Computed values

Crystal; Space group; Case; Theory; Remark; Result
rock-salt tin antimonide; -; +0.8% (001) biaxial strain; PBEsol; without LO-TO splitting; highest Γ-point phonon frequency 95 cm-1
Al1 As1 Bi1 P1; #156; with the lattice vectors of InAlPAs; PBE; -; calculated bandgap energy 0.00 eV